Ag2Mg13 (space group P-1), Cu-on-Ag substitution, 1 out of 6 by HSE06 → substitution energy 0.35 eV
InPdPtLa (space group P-6m2), Ag-on-Pt substitution, 1 out of 8 by r2SCAN+rVV10 → D(E) averaged from about 0.4 eV below to about 0.4 eV above EF 0.479 states/eV per atom
Al2RhRu3Ti2 (space group Pmm2), neutral Rh vacancy, 32-atom simulation cell, with respect to the elemental phases by BLYP (remark: doubtful: it includes the strain energy of another functional's geometry) → defect formation enthalpy ΔHf 1.99 eV
ZnSc6GeN8 (space group P-42m), As-on-N substitution (next to 1 Ge and 3 Sc), 1 out of 16 by LDA → calculated largest eigenvalue gap in the neighborhood of the Fermi level 1.377 eV, calculated electronic gap between occupied and empty levels 1.377 eV
(11-20) Rh4Zr3Mg surface (space group R-3m), t_film = 4.6 Å by PBEsol → E_vac − EF 4.00 eV
tetragonal scheelite bismuth vanadate, Zn-on-Bi substitution, 1 out of 4 by vdW-DF-C09 → substitution energy 2.22 eV
CaTaNi6 (space group P4/mmm) by MACE-MPA-0 (machine-learned potential) → V/N 13.3 Å³/atom
In12ScSr3 (space group P4/mmm) by WC → D(E) averaged from about 0.4 eV below to about 0.4 eV above EF 0.527 states/eV per atom
(0 0 1) rock-salt gadolinium bismuthide surface, t_film = 12.6 Å by HSE06 → largest atomic spin magnetic moment 6.910 μ_B
PtNiFe2 (space group P4/mmm) by WC (remark: doubtful: it includes the strain energy of another functional's geometry) → mixing enthalpy with respect to P4/mmm FePt and P4/mmm FeNi -16.32 meV/atom
Ni4Pt4Fe (space group I4/mmm) by LDA (remark: doubtful: it includes the strain energy of another functional's geometry) → formation energy -0.09 eV atom⁻¹
Ir7Ru (space group Fm-3m), neutral Ir vacancy (next to 12 Ir), Ir-rich limit, 32-atom supercell by optB86b-vdW (remark: doubtful: it includes the strain energy of another functional's geometry) → defect formation enthalpy ΔHf 1.85 eV
(11-20) Al3In2P3Sb2 surface (space group R3m), t_film = 4.2 Å by HSE06 → calculated band-gap energy 2.33 eV
In6PSb5 (space group C2/m) by PBEsol → V/N 26.3 Å³/atom
(1 1 0) Co2NbMg surface (space group Fm-3m), t_film = 8.4 Å by PBEsol+DMFT → maximum dynamically screened moment of a d shell in the paramagnetic state 0.343 μ_B, largest equal-time local magnetic moment of any d shell 1.807 μ_B, mass enhancement factor 1.488
Ni2YMgSi2 (space group P-3m1) by PBEsol → V/N 15.3 Å³/atom
(11-20) Rb4SeTe surface (space group R-3m), t_film = 8.7 Å by r2SCAN → E_surf 0.22 J/m²
InZr4SiC2 (space group P-6m2), neutral In vacancy, 32-site supercell by r2SCAN+D3(BJ)-ATM → D(E) averaged from about 0.4 eV below to about 0.4 eV above EF 0.414 states/eV per atom
WV2Si6 (space group C222), neutral antisite W on the vanadium sublattice, 36-atom simulation cell, with respect to the elemental phases by rev-vdW-DF2 (remark: doubtful: it includes the strain energy of another functional's geometry) → defect formation enthalpy ΔHf 0.72 eV
Cu4Ni4Pd (space group I4/mmm) by MS-B86bl → magnetic moment per atom 0.23 μ_B/atom
Co7Zr4Ge6 (space group Im-3m), neutral antisite Co on the Zr sublattice, 34-site supercell by GAM (remark: doubtful) → D(E) averaged from about 0.4 eV below to about 0.4 eV above EF 0.675 states/eV per atom, spin polarization around the Fermi energy -21.41 %, M_tot per cell 3.069 μ_B, largest atomic spin magnetic moment 1.837 μ_B
Li4Si2TeSe4S (space group Cm) by PBEsol → K0 30 GPa
(1 1 0) NiPdCo4 surface (space group Amm2), t_film = 5.4 Å by HSE06 → calculated band-gap energy 0.00 eV
Ni9Fe2Mn (space group Cmmm) by PBEsol → D(E) averaged from about 0.4 eV below to about 0.4 eV above EF 0.835 states/eV per atom, spin polarization around the Fermi energy -33.47 %, largest atomic spin magnetic moment 3.231 μ_B
CoRu5Ta2 (space group P4/mmm) by PBEsol → D(E) averaged from about 0.4 eV below to about 0.4 eV above EF 1.131 states/eV per atom
ZrHf2Se6, neutral Se vacancy (next to 2 Hf and 1 Zr) in a sheet, 27-site supercell by r2SCAN → z_max − z_min of the atomic positions 3.237 Å, mean outward relaxation of the nearest neighbours around the defect 0.332 Å, maximum host-atom displacement 0.339 Å
vanadium oxydibromide (space group Immm) by HSE06+D3(BJ) → largest atomic spin magnetic moment 0.902 μ_B
AlIn3Ag4Sr2 (space group P-4m2) by PBEsol → D(E) averaged from about 0.4 eV below to about 0.4 eV above EF 0.497 states/eV per atom
(1 1 0) AlTiZr2 surface (space group Fm-3m), t_film = 4.8 Å by MACE-MPA-0 (machine-learned potential) → E_surf 1.45 J/m²
Sr2In (space group P31m) by OFR2 → D(E) averaged from about 0.4 eV below to about 0.4 eV above EF 0.919 states/eV per atom
WSnS2Te2 (space group Cm) by optB88-vdW → D(E) averaged from about 0.2 eV below to about 0.2 eV above EF 0.359 states/eV per atom
Rh2PtS4 (space group I41/amd), neutral S vacancy, 28-site supercell by OFR2 → D(E) averaged from about 0.4 eV below to about 0.4 eV above EF 0.562 states/eV per atom